First-principles data

Within r2SCAN+rVV10, polar orthorhombic (Pca21) Hf0.5Zr0.5O2 with Sc on 3.12% of the cation sites and F on 1.56% of the anion sites (stress-free, one quasi-random Zr16Hf15ScO63F cell, single domain, axis 1 the long one and 3 along the polarization as counted from fluorite) (remark: not checked against measurements) is found to have an elastic stiffness coefficient c11 (Voigt notation) of 392 GPa, an elastic stiffness coefficient c22 (Voigt notation) of 399 GPa, an elastic stiffness coefficient c33 (Voigt notation) of 389 GPa, an elastic stiffness coefficient c23 (Voigt notation) of 130 GPa, an elastic stiffness coefficient c13 (Voigt notation) of 114 GPa and an elastic stiffness coefficient c12 (Voigt notation) of 152 GPa. Within LDA, La- and W-codoped o-Hf0.5Zr0.5O2 (Pca2₁), La at 6.25% and W at 3.12% of the cation sublattice (stress-free, one Zr15Hf14La2WO64 SQS, monodomain, 1 = long axis, 3 = polarization direction with fluorite as the nonpolar reference) (remark: not checked against measurements) is found to have an elastic stiffness coefficient c11 (Voigt notation) of 372 GPa, an elastic stiffness coefficient c22 (Voigt notation) of 387 GPa, an elastic stiffness coefficient c33 (Voigt notation) of 364 GPa, an elastic stiffness coefficient c23 (Voigt notation) of 137 GPa, an elastic stiffness coefficient c13 (Voigt notation) of 125 GPa and an elastic stiffness coefficient c12 (Voigt notation) of 157 GPa. Within LDA, wurtzite-type ZnS with calcium substituted on 8.33% of the cation sites (fully relaxed, single Zn44Ca4S48 SQS, single domain) (remark: not checked against measurements) is found to have an elastic stiffness coefficient c11 (Voigt notation) of 121 GPa, an elastic stiffness coefficient c12 (Voigt notation) of 65 GPa, an elastic stiffness coefficient c13 (Voigt notation) of 54 GPa, an elastic stiffness coefficient c33 (Voigt notation) of 117 GPa and an elastic stiffness coefficient c44 (Voigt notation) of 26 GPa. Within LDA, Ti-doped polar orthorhombic Hf0.5Zr0.5O2 (Pca2₁) with Ti on 12.5% of cation sites ((111) film with εxx = εyy = +2% in the film plane, one quasirandom Hf14Zr14Ti4O64 supercell, monodomain, index 1 for the long axis, index 3 for the polarization direction relative to fluorite) (remark: not checked against measurements) is found to have an elastic stiffness coefficient c11 (Voigt notation) of 241 GPa, an elastic stiffness coefficient c22 (Voigt notation) of 357 GPa, an elastic stiffness coefficient c33 (Voigt notation) of 354 GPa, an elastic stiffness coefficient c23 (Voigt notation) of 100 GPa, an elastic stiffness coefficient c13 (Voigt notation) of 49 GPa and an elastic stiffness coefficient c12 (Voigt notation) of 78 GPa. Within PBEsol, Ga- and V-codoped o-HfO2 (Pca2₁), Ga at 9.38% and V at 9.38% of the cation sublattice (stress-free, one Hf26Ga3V3O64 SQS, monodomain, 1 = long axis, 3 = polarization direction with fluorite as the nonpolar reference) (remark: not checked against measurements) is found to have an elastic stiffness coefficient c11 (Voigt notation) of 236 GPa, an elastic stiffness coefficient c22 (Voigt notation) of 340 GPa, an elastic stiffness coefficient c33 (Voigt notation) of 347 GPa, an elastic stiffness coefficient c23 (Voigt notation) of 124 GPa, an elastic stiffness coefficient c13 (Voigt notation) of 71 GPa and an elastic stiffness coefficient c12 (Voigt notation) of 95 GPa. wurtzite Zn0.67Mg0.33O doped with Sc (12.5% of cation sites), charge-compensated by cation vacancies (6.25% of cation sites) (fully relaxed, single Zn23Mg16Sc6O48 SQS, single domain) was studied in LDA (remark: not checked against measurements), where its elastic stiffness coefficient c11 (Voigt notation) equals 171 GPa, its elastic stiffness coefficient c12 (Voigt notation) equals 111 GPa, its elastic stiffness coefficient c13 (Voigt notation) equals 90 GPa, its elastic stiffness coefficient c33 (Voigt notation) equals 66 GPa and its elastic stiffness coefficient c44 (Voigt notation) equals 46 GPa. Within LDA, polar orthorhombic (Pca21) ZrO2 with Nd on 6.25% of the cation sites and compensating vacancies on 1.56% of the O sites ((111) film at +2% biaxial strain, one quasi-random Zr30Nd2O63 cell, single domain, axis 1 the long one and 3 along the polarization as counted from fluorite) (remark: not checked against measurements) is found to have an elastic stiffness coefficient c11 (Voigt notation) of 321 GPa, an elastic stiffness coefficient c22 (Voigt notation) of 357 GPa, an elastic stiffness coefficient c33 (Voigt notation) of 352 GPa, an elastic stiffness coefficient c23 (Voigt notation) of 115 GPa, an elastic stiffness coefficient c13 (Voigt notation) of 100 GPa and an elastic stiffness coefficient c12 (Voigt notation) of 122 GPa. Ga- and P-codoped o-Hf0.5Zr0.5O2 (Pca2₁), Ga at 3.12% and P at 3.12% of the cation sublattice (stress-free, one Hf15Zr15GaPO64 SQS, monodomain, 1 = long axis, 3 = polarization direction with fluorite as the nonpolar reference) was studied in PBEsol (remark: not checked against measurements), where its elastic stiffness coefficient c11 (Voigt notation) equals 318 GPa, its elastic stiffness coefficient c22 (Voigt notation) equals 349 GPa, its elastic stiffness coefficient c33 (Voigt notation) equals 354 GPa, its elastic stiffness coefficient c23 (Voigt notation) equals 128 GPa, its elastic stiffness coefficient c13 (Voigt notation) equals 107 GPa and its elastic stiffness coefficient c12 (Voigt notation) equals 124 GPa. polar orthorhombic (Pca21) Hf0.25Zr0.75O2 with Ca on 6.25% of the cation sites and compensating vacancies on 3.12% of the O sites (stress-free, one Zr23Hf7Ca2O62 SQS, monodomain, 1 = long axis, 3 = polarization direction with fluorite as the nonpolar reference) was studied in LDA (remark: not checked against measurements), where its elastic stiffness coefficient c11 (Voigt notation) equals 367 GPa, its elastic stiffness coefficient c22 (Voigt notation) equals 370 GPa, its elastic stiffness coefficient c33 (Voigt notation) equals 371 GPa, its elastic stiffness coefficient c23 (Voigt notation) equals 132 GPa, its elastic stiffness coefficient c13 (Voigt notation) equals 132 GPa and its elastic stiffness coefficient c12 (Voigt notation) equals 160 GPa. wurtzite ZnO doped with Y (4.17% of cation sites), charge-compensated by cation vacancies (2.08% of cation sites) (fully relaxed, single Zn45Y2O48 SQS, single domain) was studied in r2SCAN (remark: not checked against measurements), where its elastic stiffness coefficient c11 (Voigt notation) equals 192 GPa, its elastic stiffness coefficient c12 (Voigt notation) equals 117 GPa, its elastic stiffness coefficient c13 (Voigt notation) equals 102 GPa, its elastic stiffness coefficient c33 (Voigt notation) equals 207 GPa and its elastic stiffness coefficient c44 (Voigt notation) equals 37 GPa. wurtzite GaN with Mg on 12.5% of the cation sites and W on 4.17% of the cation sites (stress-free, one quasi-random Ga40Mg6W2N48 cell, single domain) was studied in r2SCAN (remark: not checked against measurements), where its elastic stiffness coefficient c11 (Voigt notation) equals 318 GPa, its elastic stiffness coefficient c12 (Voigt notation) equals 124 GPa, its elastic stiffness coefficient c13 (Voigt notation) equals 94 GPa, its elastic stiffness coefficient c33 (Voigt notation) equals 322 GPa and its elastic stiffness coefficient c44 (Voigt notation) equals 86 GPa. polar orthorhombic (Pca21) HfO2 with Y on 6.25% of the cation sites and compensating vacancies on 1.56% of the O sites, with the dopants filling adjacent cation planes in turn, normal to the polar phase's b axis (stress-free, Hf30Y2O63 cell, single domain, axis 1 the long one and 3 along the polarization as counted from fluorite) was studied in PBEsol (remark: not checked against measurements), where its elastic stiffness coefficient c11 (Voigt notation) equals 371 GPa, its elastic stiffness coefficient c22 (Voigt notation) equals 378 GPa, its elastic stiffness coefficient c33 (Voigt notation) equals 370 GPa, its elastic stiffness coefficient c23 (Voigt notation) equals 124 GPa, its elastic stiffness coefficient c13 (Voigt notation) equals 113 GPa and its elastic stiffness coefficient c12 (Voigt notation) equals 145 GPa. Within r2SCAN, wurtzite Al0.67Sc0.33N with Hf on 8.33% of the cation sites and C on 8.33% of the anion sites (stress-free, one quasi-random Al28Sc16Hf4C4N44 cell, single domain) (remark: not checked against measurements) is found to have an elastic stiffness coefficient c11 (Voigt notation) of 296 GPa, an elastic stiffness coefficient c12 (Voigt notation) of 154 GPa, an elastic stiffness coefficient c13 (Voigt notation) of 131 GPa, an elastic stiffness coefficient c33 (Voigt notation) of 185 GPa and an elastic stiffness coefficient c44 (Voigt notation) of 108 GPa. Y- and Mo-codoped o-HfO2 (Pca2₁), Y at 6.25% and Mo at 3.12% of the cation sublattice (stress-free, one Hf29Y2MoO64 SQS, monodomain, 1 = long axis, 3 = polarization direction with fluorite as the nonpolar reference) was studied in PBEsol (remark: not checked against measurements), where its elastic stiffness coefficient c11 (Voigt notation) equals 360 GPa, its elastic stiffness coefficient c22 (Voigt notation) equals 379 GPa, its elastic stiffness coefficient c33 (Voigt notation) equals 373 GPa, its elastic stiffness coefficient c23 (Voigt notation) equals 126 GPa, its elastic stiffness coefficient c13 (Voigt notation) equals 111 GPa and its elastic stiffness coefficient c12 (Voigt notation) equals 140 GPa. Within r2SCAN+rVV10, polar orthorhombic (Pca21) ZrO2 with Zn on 6.25% of the cation sites and W on 6.25% of the cation sites (stress-free, one quasi-random Zr28Zn2W2O64 cell, single domain, axis 1 the long one and 3 along the polarization as counted from fluorite) (remark: not checked against measurements) is found to have an elastic stiffness coefficient c11 (Voigt notation) of 323 GPa, an elastic stiffness coefficient c22 (Voigt notation) of 360 GPa, an elastic stiffness coefficient c33 (Voigt notation) of 358 GPa, an elastic stiffness coefficient c23 (Voigt notation) of 120 GPa, an elastic stiffness coefficient c13 (Voigt notation) of 94 GPa and an elastic stiffness coefficient c12 (Voigt notation) of 124 GPa. In-Gd co-doped wurtzite AlN with 8.33% In and 8.33% Gd on the cation sites (fully relaxed, single Al40In4Gd4N48 SQS, single domain) was studied in HSE06 (remark: not checked against measurements), where its elastic stiffness coefficient c11 (Voigt notation) equals 337 GPa, its elastic stiffness coefficient c12 (Voigt notation) equals 136 GPa, its elastic stiffness coefficient c13 (Voigt notation) equals 111 GPa, its elastic stiffness coefficient c33 (Voigt notation) equals 326 GPa and its elastic stiffness coefficient c44 (Voigt notation) equals 98 GPa.